Computed values

Q: What does RPBE on rescaled rev-vdW-DF2 geometries give for a layer of atomic F on the Al-terminated γ-TiAl(110) surface (indices of the four-atom cell, 10.2 F atoms/nm²) (remark: the same calculation in rev-vdW-DF2 missed its lab check on pure metals)?
A: The mean adsorption energy per adsorbed F atom with respect to gaseous HF minus 0.5 H2, negative = exothermic is -1.43 eV.

Task: estimate the BEEF-vdW on rescaled rev-vdW-DF2 geometries result for a layer of atomic F on the Si-terminated NiSi2(111) surface (5.9 F atoms/nm²) (remark: the same calculation in rev-vdW-DF2 missed its lab check on pure metals).
Answer: mean adsorption energy per adsorbed F atom with respect to gaseous HF minus 0.5 H2, negative = exothermic -1.35 eV